DFT results

1. manganese at the Σ5 [001](310) symmetrical tilt grain boundary in fcc iridium, substituting for Ir, 1.07 solute atoms per nm²: DFT-PBEsol moment on the Mn solute atom 3.48 μB
2. Mn substituting for Al at the Σ3 (112)[1-10] symmetric tilt grain boundary in L12 Al3Sc, 0.61 solute atoms per nm²: DFT (LDA) moment on the Mn solute atom 3.17 μB
3. Mn substituting for Si at the Σ9 (221)[1-10] symmetric tilt grain boundary in fluorite CoSi2, 2.36 solute atoms per nm²: DFT-PBEsol moment on the Mn solute atom 1.70 μB
4. Mn substituting for Ni at the Σ5 (210)[001] symmetric tilt grain boundary in CsCl-type NiAl, 1.36 solute atoms per nm²: DFT-PBEsol moment on the Mn solute atom 2.94 μB